Computed values

[DFT-PBEsol] Li2PbSrH6 (P4/mmm, tetragonal): ΔHf = -0.22 eV/atom
[DFT-PBEsol] PbGe2S3 (Immm, orthorhombic): ΔHf = -0.32 eV/atom